compound, symmetry, theory, remark, magnetization M [μB/atom]
triclinic Zr7GeMo4O48P8, "P1, triclinic", HSE, -, 0.00
orthorhombic ZnMg2O3, "Cmc21, orthorhombic", r²SCAN, -, 0.00
tetragonal GaY2S, "I41/amd, tetragonal", r²SCAN+rVV10, -, 0.00
Pr5NiSb2, Pbam, r²SCAN+rVV10, 4f moments left out, 0.00
tetragonal Sn8Fe7MgCu16Se32, "I-42m, tetragonal", r²SCAN, -, 0.00
Ac2SnI2, R-3m, r²SCAN, -, 0.00
monoclinic BiLuSrBaO6, "Pc, monoclinic", r²SCAN, -, 0.00
trigonal Hf3C2N, "P-3m1, trigonal", r²SCAN, -, 0.00